Calculated properties

1. SrMgRh4 in F-43m: HSE03 DOS near E_F (about ±0.4 eV) 0.675 states/eV per atom
2. SrCrNiP2 in I-4m2, Ti substitutional on Cr (TiCr), substituted fraction x = 1/5: v2-sregTM DOS near E_F (about ±0.4 eV) 0.411 states/eV per atom, spin polarisation of the electronic states near the Fermi level 26.83 %, net magnetic moment of the simulation cell (spin only) 7.785 μB, highest spin magnetic moment among all atomic sites 2.140 μB
3. Ti2N2O in P1: r2SCANh computed widest band gap in the vicinity of the Fermi level 2.095 eV, computed ε(lowest unoccupied) − ε(highest occupied) 2.095 eV
4. IrRh2Ni2Al5(110) slab in P4/mmm, 4.2 Å thick: r2SCAN meta-GGA DOS near E_F (about ±0.2 eV) 0.507 states/eV per atom